Compound & Space group & Case & Theory & Remark & Result \\
\hline
gas-phase addition of NH$_3$ to MoO$_2$Cl$_2$ to form Mo(NH$_2$O)(OH)Cl$_2$ & - & - & ωB97M-V//ωB97X-D3(BJ) & not checked against measurements & activation enthalpy at 298 K (from separated reactants, triplet path) 309.3 kJ/mol \\
(101) surface of α-cristobalite SiO$_2$ with a single-silanol density of 4.9 nm⁻² & - & C atom (in C3H9Al; bonded to 3 H and Al; C-Al 1.96 Å; one of 2 alike) of the adsorbed product of the step O-SiMe3* + Al2Me6 → O-Al2Me5* + SiMe4 (earlier: SiMe3(NMe2) binds at O-H and loses NMe2 as HNMe2), areal coverage of 0.61 per square nanometer & r2SCAN on r2SCAN+rVV10 geometries & the product may have lower forms & Bader charge of C (ground state) -0.76 e; Bader charge of C (with the core hole, counting its charge) -1.36 e; adsorbate's gain of Bader electrons with the core hole (which overstates the charge transfer) 0.06; range of the initial-state C 1s shifts over the like atoms (highest less lowest) 0.20 eV \\
initially clean Ir(111) after adsorption of 5.2 F atoms per nm² & - & 0.76 nm² surface cell & r2SCAN+rVV10 & - & mean Bader charge (added F bonded to 1 Ir) -0.54 e; mean F-Ir bond length (added F bonded to 1 Ir) 1.912 Å \\
substrate-free Hf$_{0.5}$Zr$_{0.5}$O$_2$ film 3 cation layers thick, cut parallel to the (011) plane of the monoclinic P21/c crystal & - & alternating Hf and Zr planes, bare surfaces & r2SCAN+rVV10 & not checked against measurements; the k-mesh can miss a band edge & ionisation energy (face with the higher vacuum level) 7.24 eV; ionisation energy (face with the lower vacuum level) 6.49 eV; electron affinity (face with the higher vacuum level) 3.41 eV; electron affinity (face with the lower vacuum level) 2.66 eV; theoretical band gap (counting any surface states) 3.8 eV \\
hydrogen-passivated (2×1) reconstruction of the silicon (001) surface, outside the reaction site & - & reaction SbH3(g) → SbH2* + H* (dissociative adsorption) at the two atoms of one dimer (bare Ge and bare Ge), 2.36 nm² surface cell & RPBE//r2SCAN+rVV10 & r2SCAN+rVV10 missed its lab check on barriers & activation barrier (from the adsorbed state) 0.42 eV; transition-state energy (relative to the separated reactants) 0.22 eV; reverse barrier 1.70 eV \\
F adatom on Al-terminated RuAl(100) & - & - & detailed balance with unit sticking on optB88-vdW//rev-vdW-DF2 & the same calculation in rev-vdW-DF2 missed its lab check on binding energies & log10 of the desorption rate constant in s⁻¹ (200 °C) -48.7; log10 of the desorption rate constant in s⁻¹ (300 °C) -37.7; log10 of the desorption rate constant in s⁻¹ (400 °C) -30.0 \\
Ce-doped InGaZnO$_4$ (R3m, 25% of Ga sites substituted, 3.1×10²¹ cm⁻³) & - & periodically doped crystal, Ga and Zn segregated by layer, neutral dopants, cell held at the pristine r2SCAN size and shape, no spin-orbit interaction & HSE06 on r2SCAN geometries & not checked against measurements; one dopant per cell can't show mixed charge states & number of free carriers per dopant in the host's bands 0.00 \\
H_ads on C54-TiSi$_2$(111) with Si termination and a preadsorbed Si areal density of 15.4 nm⁻² & - & surface cell area 1.82 nm² & r2SCAN+rVV10//rev-vdW-DF2 & the same calculation in rev-vdW-DF2 missed its lab check on clean surfaces; the surface itself rearranges; the layer rearranges into a lower form than its reference; the layer is metastable & formation energy (against H2(g)) -0.52 eV \\
CoSi & #198 & germanium atoms randomly occupying silicon lattice sites, concentration 6% on the silicon sublattice, 3.1 per 100 sites overall & PBEsol & - & shortest distance from Ge to the nearest Ge 2.75 Å; shortest distance from Ge to the nearest Si 2.72 Å; shortest distance from Ge to the nearest Co 2.32 Å; shortest distance from Si to the nearest Si 2.69 Å; shortest distance from Si to the nearest Co 2.26 Å; shortest distance from Co to the nearest Co 2.64 Å \\
bare Cu(111) & - & ordered monolayer of the phosphonic acid C11H25O3P (R-PO(OH)2 → RPO3H* + ½ H2, R = undecyl), 4.55 molecules per nm², 1 per cell & BEEF-vdW on rev-vdW-DF2 geometries & this kind of calculation missed its lab check; such changes were mostly too negative & change in work function on coating -0.88 eV \\
RuSi & #221 & Si_Ru–V_Ru defect complex & r2SCAN & not checked against measurements; may depend on the cell's size & migration volume 2.3 Å³; Vineyard attempt frequency 52 THz; magnitude of the saddle's imaginary frequency 1.7 THz \\
InGaZnO$_4$ with an amorphous structure & - & O atom (bonded to 1 In and 2 Ga; to 2 In and 2 Ga without the defect; 3.73 Å from the defect) at an O vacancy (charge +2; the missing O was bonded to 3 In and 1 Zn; nearest metals Zn at 1.7 Å, In at 2.2 Å, In at 2.3 Å, Ga at 3.1 Å and Ga at 3.3 Å) & r2SCAN & not checked against measurements; a learned potential made the glass; includes a lasting rearrangement of the glass; without the cell's charged background, about 0.2 eV higher per unit of positive charge; with the core hole its sign may differ & initial-state O 1s binding-energy shift (relative to its element's mean in the defect-free film) 0.40 eV; initial-state O 1s binding-energy shift (relative to the same atom without the defect) -0.21 eV \\
gaseous Al(NCO)3 & - & name: tris(isocyanato)aluminium & ωB97M-V//ωB97X-D3(BJ) & not checked against measurements & vertical ionization energy 11.13 eV; adiabatic ionization energy 10.87 eV; vertical electron affinity 0.01 eV; adiabatic electron affinity 1.32 eV; anion vertical detachment energy 2.69 eV \\
fluorite-type CoSi2 & Fm-3m & Pd migration by the vacancy mechanism, path: the lowest for long-range travel, on Co's site, paired with a vacancy of Co & PBEsol & not checked against measurements & migration barrier 2.43 eV; migration volume (positive if pressure raises the barrier) 2.2 Å³; slope of the migration barrier with tensile biaxial strain in the (001) plane (minimum over orientations) -75 meV/%; slope of the migration barrier with tensile biaxial strain in the (001) plane (maximum over orientations) 64 meV/%; slope of the migration barrier with tensile strain under uniaxial stress along [100] (minimum over orientations) -59 meV/%; slope of the migration barrier with tensile strain under uniaxial stress along [100] (maximum over orientations) 27 meV/% \\
Hf$_{0.5}$Zr$_{0.5}$O$_2$ (polar orthorhombic Pca2₁) doped with Y on 12.5% of the cation sublattice and charge-balanced by vacancies on 3.12% of O sites & - & film orientation (001), biaxial strain 0%, alloy model: one Hf$_{14}$Zr$_{14}$Y$_4$O$_{62}$ SQS, domain state: single, tensor axes: 1 = long axis, 3 = P direction from the fluorite reference & r2SCAN+rVV10 & not checked against measurements & piezoelectric constant d33,f of a clamped film (along its normal) -1.84 pm/V \\
gas-phase dissociation InH3(SMe2) → InH3 + Me2S & - & - & r2SCAN-D4//ωB97X-D3(BJ) & not checked against measurements & bond dissociation energy at 0 K 0.71 eV \\
hydroxylated monoclinic ZrO$_2$($\bar{1}$11) facet bearing 4.5 bridging OH groups per square nanometer & - & aniline adsorbed, 1.33 nm² supercell & transition-state theory on ωB97M-V//r2SCAN+rVV10 & not checked against measurements; includes a rearrangement of the surface & Arrhenius activation energy of molecular desorption (250 °C) 1.57 eV; log10 of the rate constant of molecular desorption in s⁻¹ (150 °C) -1.1; log10 of the rate constant of molecular desorption in s⁻¹ (250 °C) 2.6; log10 of the rate constant of molecular desorption in s⁻¹ (350 °C) 5.0; log10 of the rate constant of molecular desorption in s⁻¹ (450 °C) 6.7 \\
amorphous mixed oxide of indium, gallium and zinc in the atomic proportions 4:2:3 & - & O atom (bonded to 2 In and 2 Zn; 3.63 Å from the defect) at interstitial H (charge -1; as a hydroxyl; nearest metals Zn at 2.4 Å, In at 2.6 Å, In at 2.6 Å, In at 3.0 Å and In at 3.0 Å) & HSE06 on r2SCAN geometries & such values missed their lab check; a learned potential made the glass; it may ionize in a larger cell; metals trap two of the electrons, and in HSE06 such forms are almost never as stable as charge +1; includes a lasting rearrangement of the glass; the sign means little, as η is near 1 & quadrupole coupling C_Q of ¹⁷O 1.81 MHz \\
outward diffusion of O at the ferromagnetic Co(0001) surface & - & 2.1 O atoms/nm², from its most stable site 2.15 to 4.3 Å deep to that up to 2.15 Å deep & r2SCAN+rVV10 on rescaled rev-vdW-DF2 geometries & - & overall barrier (without zero-point energy) 1.80 eV \\
β-Si$_3$N$_4$ & - & antimony substituting for nitrogen (Sb$_{\mathrm{N}}$), 3-coordinate N site, mean N–Si bond length 1.74 Å, spin-only moments 0 μB (charge -2) and 1 μB (charge -3) & HSE06 & it has rearranged away from the named sites; one charge is never the lowest (negative U) & transition level above valence band (-2/-3) 5.23 eV; transition level below conduction band (-2/-3) 0.54 eV \\
α-Al$_2$O$_3$ & #167 & carbon substituting for aluminum adjacent to carbon substituting for aluminum (C$_{\mathrm{Al}}$–C$_{\mathrm{Al}}$), in the q = -2 charge state & r2SCAN & such values missed their lab check, which had only other elements & initial-state Al 2p binding-energy shift from the perfect crystal (mean over 2 atoms 2.8 Å from the defect's centre) -0.53 eV; initial-state Al 2p binding-energy shift from the perfect crystal (mean over 2 atoms 3.5 Å from the defect's centre) -1.08 eV \\
SrTiO$_3$ (perovskite, 4 f.u. cell, 1 Ba in place of Sr) & - & film orientation: (001), biaxial strain: 0%, SG: Pm & HSE06 on r2SCAN+rVV10 geometries & not checked against measurements; for one orientation of the dopants & theoretical band gap 3.5 eV \\
MgO (B1) Σ3(55$\bar{7}$)/($\bar{1}$$\bar{1}$3)[1$\bar{1}$0] ATGB & - & - & PBEsol & not checked against measurements & grain boundary energy 2.345 J/m² \\
bare Si(100) in the p(2×2) buckled-dimer reconstruction & - & C atom (bonded to 3 H and Si; one of 2 alike) of intact adsorbed SiMe2Cl2, areal coverage of 0.85 per square nanometer & PBEsol ΔSCF on r2SCAN+rVV10 geometries & not checked against measurements; at best metastable, as a reacted form is lower & core-level C 1s binding-energy shift (relative to C bonded to 3 H and Si in gaseous SiMe2Cl2) -0.72 eV \\